[r²SCAN+U] GdGe₂MnO₇ (space group Cmme): mean local plus induced spin moment per Gd atom = 7 μB, mean local plus induced spin moment per Mn atom = 4 μB
[DFT-r2SCAN] BiMnNa (space group P4/nmm): mean local plus induced spin moment per Mn atom = 4.63 μB
[r²SCAN+U] RbMnCl₃·2H₂O (space group P1̄): mean local plus induced spin moment per Mn atom = 5 μB
[DFT-r2SCAN] Co₃SnZr₂ (space group P6₃/mmc): mean local plus induced spin moment per Co atom = 1.49 μB
[DFT-r2SCAN] cobalt(II) sulfide (space group P6₃/m) (remark: With all its spins parallel, the crystal lies 33 meV per spin above this order in r2SCAN, which is far less than in the model. So its spins don't follow the model, and none of these values can be relied on): mean local plus induced spin moment per Co atom = 1.58 μB
[r²SCAN+U] Li6CrO5Br (space group I-4m2): mean local plus induced spin moment per Cr atom = 1 μB
[DFT-r2SCAN] FFeMoO₄ (space group P4/nmm): mean local plus induced spin moment per Fe atom = 4.92 μB
[DFT-r2SCAN] Cr₄GaNiSe₈ (space group F4̄3m): mean local plus induced spin moment per Ni atom = 1.06 μB, mean local plus induced spin moment per Cr atom = 2.99 μB
[DFT-r2SCAN] Mg14TiVO16 (space group Pmmm): mean local plus induced spin moment per Ti atom = 1.91 μB, mean local plus induced spin moment per V atom = 2.91 μB
[r²SCAN+U+rVV10] Cd₃Cl₈Mn (space group R3̄m): mean local plus induced spin moment per Mn atom = 5 μB
[r²SCAN+U] NiO₈PbSe₂ (space group R3̄): mean local plus induced spin moment per Ni atom = 2 μB
[DFT-r2SCAN] Ba₂CuO₆Ta (space group Fm3̄m): mean local plus induced spin moment per Cu atom = 1.71 μB
[DFT-r2SCAN] Ag₂Ba₂CoO₂Se₂ (space group I4/mmm): mean local plus induced spin moment per Co atom = 2.9 μB
[r²SCAN+U] CoO₆SeSr (space group C2): mean local plus induced spin moment per Co atom = 1 μB
[DFT-r2SCAN] RbKRhF6 (space group P3m1): mean local plus induced spin moment per Rh atom = 1 μB
[DFT-r2SCAN] IrLaO₆Sr (space group P3̄1c): mean local plus induced spin moment per Ir atom = 1.98 μB